Simulation summary

InGaZnO4 quenched into the amorphous state at 270 K ps⁻¹, In atom (bonded to 5 O; 3.08 Å from the defect) at interstitial H (charge +1; as a hydroxyl; nearest metals Zn at 2.5 Å, Ga at 2.6 Å, In at 2.6 Å, Zn at 2.9 Å and In at 3.1 Å) / r2SCAN meta-GGA (remark: not checked against measurements; a learned potential made the glass; without the cell's charged background, about 0.2 eV higher per unit of positive charge; with the core hole its sign may differ) / initial-state In 1s binding-energy shift (relative to its element's mean in the defect-free film) 0.18 eV / initial-state In 1s binding-energy shift (relative to the same atom without the defect) -0.10 eV